NbV2Sn [Ama2, No. 40] by DFT-r2SCAN -> volume 16.7 Å³ per atom